DFT results

Task: estimate the r2SCAN with semicore states result for an O atom (bonded to 1 In and 3 Ga at 1.85 to 2.19 Å) in a-InGaZnO4 model prepared by cooling at 3 K/ps (defect-free quenched configuration #7) (remark: such values missed their lab check; a learned potential made the glass).
Answer: ¹⁷O quadrupole coupling C_Q (eQV_zz/h) -2.84 MHz